We ran r²SCAN on Ho2VO4(PO4) in I-4m2 and found that its ε∞ (r2SCAN) is 3.57. When Sr2SmNbO6 in P21/c is calculated with r²SCAN, the minimum swap energy ΔE_swap over pairs of unlike atoms is 0.72 eV. We ran r²SCAN on Y3ZrN4 in Pm-3m and found that its formation energy is -1.93 eV per atom. When AgAuO2 (100) in P2_1/c is calculated with r²SCAN, the surface energy per unit area is 1.04 J m-2. When Pt3Au2 in R-3m is calculated with r²SCAN, the K0 is 213 GPa. We ran HSE on SrZrGe2O7 in C2 and found that its V/N is 13.9 Å3/atom. When Y4Al4O11 in P1 is calculated with r²SCAN, the formation energy is -3.46 eV per atom. We ran r²SCAN on the point defect C_i in SrNb4O6 in P4/mmm and found that its E_bind (single C interstitial) is 0.03 eV, its partial atomic volume of a single added C atom is 6.2 Å3 and its change in total magnetic moment of the cell on adding one C atom is 0.00 Bohr magnetons.